Computed values

compound & space group & system & functional & remark & result \\
\hline
rhombohedral rubidium lithium gallium fluoride (Rb₂LiGaF₆) & R3̄m, no. 166 & - & r²SCAN & without LO-TO splitting & highest zone-center phonon 543 cm⁻¹ \\
rhombohedral Li₄NCl & R3̄m, no. 166 & p-type carriers & r2SCAN + SOC & - & Seebeck coefficient at 600 K (doping 1e+18 per cm³) 727 μV/K; Seebeck coefficient at 600 K (doping 1e+19 per cm³) 528 μV/K; Seebeck coefficient at 600 K (doping 1e+20 per cm³) 330 μV/K; Seebeck coefficient at 600 K (doping 1e+21 per cm³) 136 μV/K \\